Calculated properties

We ran HSE06+D3(BJ) on Sb4Se3 in R-3m, rhombohedral (ε_biax = +1.5% in the (0001) plane) (remark: doubtful: the gap is so narrow that the bands may be crossed or inverted) and found that its calculated electronic band gap is 0.1 eV.

When Ga2AlAs3 in C222, orthorhombic is calculated with DFT-HSE06, the calculated lowest direct bandgap is 1.779 eV.